YGaAl3N5 in Imm2, +1% biaxial strain in the (100) plane by r2SCAN => cell parameter a 3.211 Å, b lattice parameter 3.261 Å, c-axis length 23.14 Å, density 4.242 g/cm³, mean nearest-neighbour distance 1.958 Å, shortest center-to-vertex distance in the Y coordination polyhedron 2.213 Å